[HSE06 on r2SCAN geometries] amorphous InGaZnO4 of low density (4.75 g/cm³), In atom (neighbours O at 2.10, 2.13, 2.23 and 2.33 Å; nearest metal Ga at 2.91 Å; 1.97 Å from the defect) with the most spin in its sphere at an O vacancy (charge +1; the missing O was bonded to 2 In and 1 Ga; nearest metals Ga at 1.9 Å, In at 2.0 Å, In at 2.5 Å, Ga at 3.3 Å and In at 3.7 Å) (remark: a learned potential made the glass; this form is never the stable one in HSE06): s-like net spin within the atom's PAW radius = 0.094 electrons, p contribution to the atom's net spin in its projector augmented-wave (PAW) sphere = 0.059 electrons, d contribution to the atomic spin moment inside the PAW sphere = 0.013 electrons